Task: estimate the r2SCAN+rVV10 result for Al(110) + 4.4 S/nm² (adsorbed on the bare surface) (0.90 nm² surface cell) (remark: a rebuilt layer, which a real surface needn't reach; this method missed its lab check on level shifts).
Answer: electron work function 4.26 eV and change in work function from the unmodified surface 0.08 eV